First-principles data

Ca₂MgInN (calcium magnesium indium nitride) (P4/mmm); DFT-r2SCAN (remark: metallic, and in good metals electrons carry most of the heat); bulk/shear modulus ratio 1.45; compressional wave velocity 5.56 km/s; transverse sound velocity 3.33 km/s; Debye-averaged speed of sound 3.69 km/s; Debye temperature θD 395 K; glass limit of κ_lat 0.88 W m-1 K-1
Tl₂SiF₆ (Fm-3m); DFT-r2SCAN; K0 26 GPa
LiTiTe₂ (lithium titanium telluride) (P-3m1); DFT-r2SCAN; resistivity × MFP, worst axis 250 ×10⁻¹⁶ Ω m²; transport spin polarization 100 %
Ag₂TiF₆ (silver titanium fluoride) (P4₂/mnm); DFT-HSE06; calculated band gap 4.22 eV
intermetallic V₆MnFe (P4/mmm); DFT-r2SCAN; Curie temperature 680 K; mean-field critical temperature 1040 K; ΘCW -1720 K; width of the magnon spectrum 461 meV
HfZn2In (P4/mmm); DFT-r2SCAN; density of states at the Fermi level 0.30 per eV per atom
Na₂BaPbO₄ (sodium barium lead oxide) (I-42m); DFT-r2SCAN; hull distance 48 meV atom⁻¹; crystal binding energy relative to isolated atoms 4.06 eV per atom; density ρ 5.70 g/cm³; SOC-corrected formation energy -1.739 eV per atom
PdCr₂Se₄ (palladium chromium selenide) (Fd-3m); DFT-r2SCAN; closest Pd–Se contact distance 2.47 Å; closest Cr–Se contact distance 2.52 Å